Computed values

formula  space group  system  functional  total spin magnetic moment of the cell [Bohr magnetons]  largest on-site spin moment [Bohr magnetons]
Cs2LiCrI6  P-3m1  Se substituting for I, 1 in 18  DFT (PBEsol)  8  3.023